{"formula": "PbCu2F6", "sg": "C2/m, no. 12", "xc": "r2SCAN shifted to the HSE06 gap", "photon energy hν at the 1 per micron onset of direct absorption [eV]": 4.41, "computed blueshift of the absorption onset from the bandgap [eV]": 0.04, "photon energy hν at the 10 per micron onset of direct absorption [eV]": 4.45, "direct contribution to the absorption coefficient at 589 nm [per μm]": 0.00, "theoretical maximum power conversion efficiency of a 0.5 μm thick solar cell from direct absorption [%]": 0.0}